First-principles data

Q: What does GW (G₀W₀@r2SCAN) give for Pb5CdS6 [No. 12]?
A: The calculated minimum direct energy gap is 1.373 eV.